When ordered YSc$_{0.5}$In$_{0.5}$N$_{2}$ (R-3m) is calculated with DFT (PBE), the hole conductivity effective mass (directional harmonic mean) is 0.556 m_e.